r2SCAN+U predicts that Cs3NiO3 (space group P21/c, No. 14) has a fraction of the positive contribution to thermal expansion canceled by modes with negative Grüneisen parameters at 300 K (r2SCAN+U) of 1 %.

r2SCAN+U gives perovskite YTiO3 a fraction of the positive contribution to thermal expansion canceled by modes with negative Grüneisen parameters at 300 K (r2SCAN+U) of 0.00 % and an average linear thermal expansion coefficient at 300 K from r2SCAN+U in the full quasi-harmonic approximation of 10.7 ppm/K.

r2SCAN+U gives Y4Cr2NbSbO14 (space group C2, No. 5) a fraction of the positive contribution to thermal expansion canceled by modes with negative Grüneisen parameters at 300 K (r2SCAN+U) of 0.00 % and an average linear thermal expansion coefficient at 300 K from r2SCAN+U in the full quasi-harmonic approximation of 8.8 ppm/K.